Simulation summary

NbMoS$_{4}$ (space group P$\bar{6}$m2, #187), -1% uniaxial strain along [1-100] by DFT-LDA -> electronic density of states near the Fermi level (within about 0.2 eV) 0.421 states/eV per atom